Simulation summary

CsRbScTlCl6 [F-43m] by PET-OMat-S+D3(BJ) (machine-learned potential) (remark: doubtful: the cell and its end members may not have kept one structure) → energy of mixing from Cs2ScTlCl6 and Rb2ScTlCl6 in the Fm-3m structure 0.222 meV/atom
RbAgHfTe3 [P21/m], (010) surface, 8.3 Å film by PW91 → computed band gap 1.20 eV
W2SeTe3 [C2/m], sheet, 1 layer by DFT (LDA) (remark: doubtful) → electron affinity 4.08 eV
Pb3SnO4 [Pm], sheet, 1 layer by DFT (LDA) → computed band gap 2.24 eV
BAs [P6₃/mmc], 2D sheet, 2 layers thick by HSE03 → computed band gap 0.50 eV; vs experiment: bulk BAs (cubic, F-43m): band gap 1.81 eV
Zr₄Ru₂N [Fd3̄m], neutral Oᵢ center, pure-element reservoirs, 28-atom supercell by DFT-r2SCAN → formation energy -5.05 eV
(100)-oriented CoCu₂ surface [C2/m], 12.2 Å thin film by MEAM (force field) → surface energy 1.49 J/m²
(112̄0)-oriented Sn₂PbSi surface [R3m], 6.7 Å thin film by PBE+SOC → density of states within about 0.2 eV of the Fermi level 0.496 states/eV per atom
MnS [R3̄m] by DFT-PBEsol → largest spin moment on one atom 3.935 μB; vs experiment: MnS (α, Fm-3m): ordered moment 5 μB (for Mn, 4.2 K)
(100)-oriented MnFe₆ surface [C2/m], 4.4 Å thin film by DFT-r2SCAN → density of states within about 0.2 eV of the Fermi level 0.970 states/eV per atom, spin polarisation near the Fermi level -34.20 %, largest spin moment on one atom 2.948 μB
Cs₂AgCuO₂ [C2/m] by MACE-MPA-0 (machine-learned potential) → formation energy -0.96 eV per atom
WSnTe₄ [Imma] by DFT-PBEsol → density of states within about 0.4 eV of the Fermi level 0.537 states/eV per atom, shear modulus (Hill average) 14.29 GPa, Young's modulus (Hill average) 35.19 GPa, Poisson's ratio (Hill average) 0.231, longitudinal speed of sound in a polycrystal 2.373 km/s, transverse speed of sound in a polycrystal 1.404 km/s